- body-centered cubic Ru: LDA (VWN) (remark: doubtful: it includes the strain energy of another functional's geometry) energy relative to hcp 687.1 meV/atom